Simulation summary

formula & space group & case & theory & remark & result \\
\hline
Hf2Pd2InBi & I-42d & (001) surface, ending in half a plane of Pd over Hf2InBi, from the bulk band edges & DFT-r2SCAN & - & ionization energy 4.15 eV \\
CaF2 & Fm-3m & calcium–fluorine divacancy (Vac_{Ca}–Vac_{F}) & DFT-HSE06 & the host may rearrange around v_Ca–v_F(+2); a lower state of v_Ca–v_F(+2) may be missing; the host may rearrange around v_Ca–v_F(+1) & transition level above valence band (+2/+1) 0.49 eV; transition level below conduction band (+2/+1) 8.96 eV \\